[B3LYP-D4/C-PCM with no outer waters] monocation [Cu(C₂H₃N₃)₂]⁺ in water solution, linear, singlet, ligand bound by 2 ring N, protonated at ring N ×2; ligand, in any protonation state: 1,2,4-triazole: Cu–N_ring bond distance = 1.894 Å
[B3LYP-D4/C-PCM with no outer waters] aqueous [Cu(CH2N5)(OH)]⁻, linear, singlet, ligand bound by 1 ring N; ligand, in any protonation state: 5-aminotetrazolate: Cu–N_ring bond distance = 1.880 Å, Cu–O(hydroxide) bond distance = 1.845 Å